## BaTa2O3(AsO4)2 [R32]
r²SCAN results
computed E_g (direct): 3.91 eV

## Ba2ScAlPo5 [Cmc21]
r²SCAN results
formation enthalpy: -1.25 eV/atom

## SnS grown in a hydrogen ambient (10^−2.5 bar, 300 °C, anion share 1) with Na at a doping level of 10^18.85 cm⁻³ and given a post-growth anneal at 275 °C
VASP (PBEsol with hybrid band edges) results
remark: hydrogen from H2 or its compound with the anion, whichever gives it the lower chemical potential; in holes, at the solubility limit
base-10 logarithm of the doping limit per cm³: 19.70

## Ca2NiMnO6 [R3]
r²SCAN+U results
formation enthalpy: -2.12 eV/atom

## CsInMo2O8 [P-3m1]
r²SCAN results
computed E_g (direct): 4.67 eV

## CsMgPt5P2 [P4/mmm], (001)-oriented surface
r²SCAN+rVV10 results
E_surf: 0.52 J/m2

## Cu-doped ZnTe (10^18.02 cm⁻³) grown at 550 °C with an anion share of 1
HSE (33% exact exchange) with Kumagai-Oba correction results
acceptor ionisation energy: 0.0978 eV

## Ba2YAlPo5 [Cmc2_1]
r²SCAN+rVV10 results
mass per unit volume: 7.00 g/cm^3
decomposition energy ΔE_d (compound minus competing phases): -5 meV per atom
cohesive energy E_c: 4.07 eV/atom

## La3ScSb2 [P-4m2]
r²SCAN+rVV10 results
mass per unit volume: 6.26 g/cm^3
decomposition energy ΔE_d (compound minus competing phases): 79 meV per atom
cohesive energy E_c: 4.74 eV/atom

## Ni2BiSb [P-6m2], (10-10)-oriented surface
PET-MAD, on a structure that it relaxed and DFT didn't results
H adsorption energy from a machine-learned potential (structure relaxed with the same potential): -0.48 eV
adsorption energy E_ads of CH3 (structure optimized and energy computed with a machine-learning interatomic potential): 0.52 eV
hydrogen adsorption energy minus CH3 adsorption energy, relaxed and evaluated with a machine-learning interatomic potential: -1.00 eV

## Ge:Ga (N_Ga = 10^19.9 cm⁻³, T_growth = 600 °C)
VASP (PBEsol) results
common logarithm of the number of holes per cubic centimeter: 19.90
acceptor ionisation energy: 0.00790 eV

## K2LiTlCl6 [Fm-3m]
r²SCAN+rVV10 results
formation enthalpy: -1.73 eV/atom

## B-V2O5 [C2/c]
r²SCAN+rVV10 results
formation enthalpy: -2.48 eV/atom
experiment: V2O5 (Pmmn): formation enthalpy = -370.6 kcal/mol (298.15 K)

## ThGe(PO4)2 [Pc], no spin
r²SCAN results
computed E_g (direct): 4.55 eV

## HeTi8C4 [R-3m]
r²SCAN results
net magnetic moment μ: 0.00 μB/atom

## GaSb, doped with 10^20.7 cm⁻³ Zn, grown at 700 °C with anion share 0.75 and 10^−1 bar of hydrogen, annealed at 400 °C
VASP (PBEsol with hybrid band edges) results
remark: in holes, at the solubility limit
base-10 logarithm of the doping limit per cm³: 20.41

## 4H-SiC crystal grown in hydrogen (10^−1 bar, 2200 °C, anion share 1) with Al incorporated at 10^20.4 cm⁻³
Our DFT code (r²SCAN) results
remark: hydrogen from H2 or its compound with the anion, whichever gives it the lower chemical potential
common logarithm of the number of holes per cubic centimeter: 20.40
acceptor ionisation energy: 0.160 eV
log10 of the compensating charge concentration in cm⁻³: 16.39
dopant chemical potential relative to saturation: -0.253 eV

## ThRhP [P6_3/mmc]
r²SCAN results
atomic volume: 19.7 A^3/atom

## NaCaAcCl6 [P3]
r²SCAN results
atomic volume: 24.7 A^3/atom

## Ca2(PO4)I [P2_1/c]
evGW0 results
computed band gap: 7.00 eV

## TlAlCr2O8 [C2/m], (001)-oriented surface
band alignment (HSE06, as a correction to r²SCAN) results
conduction-band discontinuity ΔE_C with respect to InP (HSE06 hybrid functional): 0.40 eV
hole barrier height Φ_h from InP (HSE06): 1.76 eV
minimum band offset relative to InP (HSE06): 0.40 eV

## H/Ge4/H at a sheet hole density of 2.1×10¹³ cm⁻²
r²SCAN results
energy-gap Stark shift: -35 meV
gate bias (V_G): -1.61 V

## H–Si–S–Si(O)–CH3 dimers at +1% strain
GGA-PBE results
E_strain + E_steric: 0.89 eV per dimer

## Ni2ZnSi2 [P-3m1]
r²SCAN results
atomic volume: 12.5 A^3/atom